DFT results

We ran r2SCAN on ScInS3 (I41/amd) (temperature: 300, grain: 50) and found that its lattice thermal conductivity in its best direction at 300 K by the Boltzmann equation in r2SCAN is 3.93 W/(m K), its mean lattice thermal conductivity with one isotope of each element at 300 K by the Boltzmann equation in r2SCAN is 3.71 W/(m K), its share of the heat-carrying phonons' scattering that is by four-phonon collisions at 300 K by the Boltzmann equation in r2SCAN is 6.4 %, its free path beyond which half of the heat is carried at 300 K by the Boltzmann equation in r2SCAN is 122.8 nm, its lattice thermal conductivity along a at 300 K by the Boltzmann equation in r2SCAN is 3.93 W/(m K) and its lattice thermal conductivity along b at 300 K by the Boltzmann equation in r2SCAN is 3.93 W/(m K). When the thorium niobium carbide ThNbC2 (R-3m) is calculated with r²SCAN+rVV10, the formation energy is -0.45 eV/atom. When the mercury zinc sulfide HgZnS2 (R3m) is calculated with HSE06+D3, the electronic permittivity is 6.27, the lowest optical vibration at Γ is 39 cm⁻¹ and the highest vibration at Γ, with the longitudinal shift is 353 cm⁻¹. We ran PBEsol on Hf3C2N (Immm) and found that its volume is 12.0 Å³/atom. When LiThAu intermetallic (P4/nmm) is calculated with r²SCAN, intrinsic part, bands filled at 300 K, the spin Hall conductivity in r2SCAN with the spin along its own flow is 119 ħ/e S/cm and the spin Hall conductivity in r2SCAN is 321 ħ/e S/cm. When Ag2HgSnTeSe3 (P1) is calculated with HSE06, the computed band gap is 0.52 eV. When gadolinium titanate pyrochlore is calculated with HSE06, the computed band gap is 4.42 eV. Experiment gives it a band gap of 3.5 eV (cubic pyrochlore). We ran r²SCAN, harmonic on InGa2AlO6 (Pna21) and found that its lowest optical phonon at Γ (negative if imaginary) by r2SCAN is 43 cm⁻¹, its highest phonon at Γ without the LO shift by r2SCAN is 783 cm⁻¹, its lowest phonon among the waves that double the cell (negative if imaginary) by r2SCAN is 35 cm⁻¹, its most imaginary phonon (negative, or 0 if there is none) by r2SCAN is 0 cm⁻¹, its top of the phonon spectrum by r2SCAN is 787 cm⁻¹ and its mean phonon frequency by r2SCAN is 397 cm⁻¹. When the (100) surface of Ga4GeSb2Se (I-4) is calculated with r2SCAN, the surface energy is 0.66 J/m2. We ran r2SCAN on the hafnium tin oxide Hf3SnO8 (P1) (temperature: 300) and found that its lattice thermal conductivity in r2SCAN at 300 K in the best direction is 7.66 W/(m K), its mean lattice thermal conductivity with one isotope of each element at 300 K by the Boltzmann equation in r2SCAN is 6.91 W/(m K), its share of the heat-carrying phonons' scattering that is by four-phonon collisions at 300 K by the Boltzmann equation in r2SCAN is 4.5 %, its free path beyond which half of the heat is carried at 300 K by the Boltzmann equation in r2SCAN is 44.9 nm, its lattice thermal conductivity along a at 300 K by the Boltzmann equation in r2SCAN is 7.43 W/(m K) and its lattice thermal conductivity along b at 300 K by the Boltzmann equation in r2SCAN is 7.36 W/(m K). We ran r2SCAN on Sr2CaUO6 (P21/c) and found that its shear modulus is 52 GPa and its Young's modulus is 134 GPa. We ran r²SCAN+D4 on Ta8Al (I4/mmm) and found that its magnetic moment is 0.00 μB/atom. When germanium(II) telluride (GeTe) (Pnma) is calculated with r2SCAN, the electron-phonon coupling λ with 0.05 holes per atom in r2SCAN is 0.524, the logarithmic mean energy of the phonons that couple with 0.05 holes per atom in r2SCAN is 6.2 meV, the superconducting temperature by anisotropic theory with 0.05 holes per atom in r2SCAN is 1.0 K and the superconducting temperature with 0.05 holes per atom in r2SCAN is 0.9 K. In the lab, GeTe (R3m) shows a superconducting temperature of 0.3 K (1.5e+21 carriers per cm³, p-type, Ge-deficient). When MnFeGa (P63/mmc) is calculated with r2SCAN, the reflectance at 58.4 nm by TDDFT is 8.5 %, the reflectance at 30.4 nm by TDDFT is 0.35 %, the depth of absorption at 58.4 nm by TDDFT is 13.7 nm and the depth of absorption at 30.4 nm by TDDFT is 24.9 nm. When the potassium aluminum antimonide KAlSb4 (Pnma) is calculated with r2SCAN, the electronic permittivity by r2SCAN is 11.21. When the (111) surface of MnAlSbO5 (Pbam) is calculated with r²SCAN+U, the surface energy is 0.65 J/m2.